First-principles data

silicon-I, C_{Si}–Pt_{Si} complex, charge -1, spin 1/2, about Cs symmetry, nucleus: Si with 4 Si at 2.35 to 2.37 Å, 5.96 Å from the atom with the most spin, mean of 2 alike; PBEsol on HSE06 geometries; net spin on the atom (in its Voronoi cell): 0.015 electrons